DFT results

We ran ωB97M-V/SMD//B3LYP-D4 with no outer waters on [Ti(PO4)(OH)3(H2O)]2- in aqueous media (distorted octahedral, singlet, ligand bound by 2 phosphoryl O; ligand, in any protonation state: phosphate) and found that its lowest Wiberg bond order from Ti to the ligand's phosphoryl O is 0.48, its highest Wiberg bond order from Ti to the ligand's phosphoryl O is 0.59, its lowest Wiberg bond order from Ti to hydroxide is 0.86, its highest Wiberg bond order from Ti to hydroxide is 0.92 and its Wiberg bond order from Ti to water is 0.18.